First-principles data

DFT-r2SCAN predicts that Hf1 Mg4 Zn5 (P4/mmm, #123) has a real part of the dielectric function at 633 nm of -19 and an imaginary dielectric function ε2(633 nm) of 22.

DFT-r2SCAN predicts that Ga1 Ru3 Ti4 (P4/mmm, #123) has a real part of the dielectric function at 633 nm of 13 and an imaginary dielectric function ε2(633 nm) of 31.

DFT-r2SCAN gives Ag1 Au6 La2 (P-3m1, #164) a real part of the dielectric function at 633 nm of -8.5 and an imaginary dielectric function ε2(633 nm) of 13.

DFT-r2SCAN gives Ni2 Rh1 Si2 (C2/m, #12) a real part of the dielectric function at 633 nm of 5.4 and an imaginary dielectric function ε2(633 nm) of 19.

DFT-r2SCAN gives Ca2 Cu1 Ge4 Pd3 (P-4m2, #115) a real part of the dielectric function at 633 nm of -12 and an imaginary dielectric function ε2(633 nm) of 9.7.

DFT-r2SCAN gives BaCu12Si6 (R-3m) a real part of the dielectric function at 633 nm of -0.48 and an imaginary dielectric function ε2(633 nm) of 18.

DFT-r2SCAN predicts that In1 La2 Pd4 Sn3 (P-4m2, #115) has a real part of the dielectric function at 633 nm of -5.8 and an imaginary dielectric function ε2(633 nm) of 14.

DFT-r2SCAN predicts that Hf1 P4 Pd4 Ti1 Zr1 (Pm, #6) has a real part of the dielectric function at 633 nm of 6.9 and an imaginary dielectric function ε2(633 nm) of 24.

DFT-r2SCAN predicts that La2 Ni1 Pt1 Si4 (Amm2, #38) has a real part of the dielectric function at 633 nm of -1.2 and an imaginary dielectric function ε2(633 nm) of 18.

DFT-r2SCAN gives Ag2 La1 Mg4 (Cmmm, #65) a real part of the dielectric function at 633 nm of -15 and an imaginary dielectric function ε2(633 nm) of 13.

DFT-r2SCAN gives Ag1 La2 O1 Sc1 (P4/mmm, #123) a real part of the dielectric function at 633 nm of -5.6 and an imaginary dielectric function ε2(633 nm) of 21.

DFT-r2SCAN predicts that ordered CaIn1.5Ga0.5 (P3m1, #156) has a real part of the dielectric function at 633 nm of 7.9 and an imaginary dielectric function ε2(633 nm) of 63.